First-principles data

Within rMS-RPBEl, C6H8Al2O4 in P-1 is found to have an electron effective mass of 0.86 m0.
ZrRu7 in Fm-3m was studied in PBEsol, where its calculated band gap E_g equals 0.00 eV.
Within PBEsol, In2B2NAs3 in Amm2 is found to have a calculated band gap E_g of 0.00 eV.
Sr2FeAsO6 in I4/m (spins alternating (110) planes) was studied in PBEsol, where its volume equals 11.4 Å³ per atom.
Ta3Os in Pm-3n (-0.75% uniaxial strain along [110]) was studied in MACE-MPA-0 (machine-learned potential), where its strain energy E_s equals 0.634 meV per atom and its uniaxial stress (+ tensile, − compressive) equals -1.604 GPa.
Within rev-vdW-DF2, V4PbSiN2 in P2/m is found to have a D(E) averaged from about 0.2 eV below to about 0.2 eV above E_F of 0.913 states/eV per atom.
LiNbO3-type MgTiO3 in R3c (+1% biaxial strain in the (0001) plane) was studied in HSE06, where its perpendicular strain ε_⊥ along the (0001) normal equals -0.654 %.
Within PBEsol, NaAg2PS4 in I-42m is found to have an orientationally averaged electronic relative permittivity ε_r,∞ of 6.175 and an orientationally averaged refractive index in the long-wavelength limit of 2.485.
Cu2AlInO4 in R-3m (on the lattice of Cu2InGaO4) was studied in r²SCAN+D3(BJ)-ATM, where its electron effective mass equals 0.66 m0.
Sc2FeIn in P4/mmm was studied in PBEsol+DMFT, where its calculated band gap E_g equals 0.00 eV.
Sr2PdAl in R3m was studied in HSE06, where its Debye temperature Θ_D from the average sound velocity equals 123.1 K.
Within HSE06, Zr2Pt2GaBi in I-42d (+2% biaxial strain in the (110) plane) is found to have a calculated min. direct gap of 1.051 eV, a m_h* (harmonic average over directions) of 0.382 m0, a strain energy E_s of 12.18 meV per atom and an average in-plane stress (tensile positive) of 4.451 GPa.
Within PBEsol, MgCd3Se3Te in P3m1 is found to have an elastic stiffness constant C33 of 74.41 GPa, an elastic stiffness constant C44 of 12.15 GPa, a ν_VRH of 0.364, a polycrystalline longitudinal sound velocity of 3.582 km s⁻¹, an aggregate shear-wave velocity V_S of 1.655 km s⁻¹ and a Debye temperature Θ_D from the average sound velocity of 180.4 K.
Within PBEsol, MgCeCu2 in P63/mmc is found to have a formation energy of -0.06 eV atom⁻¹.
Within MACE-MPA-0 (machine-learned potential), CoCuO4 in Cmmm is found to have a volume of 9.5 Å³ per atom.
Within HSE06, SrPbSCl2 in P2/m (on the lattice of SrCaSCl2) is found to have a calculated min. direct gap of 3.054 eV and a m_h* (harmonic average over directions) of 1.442 m0.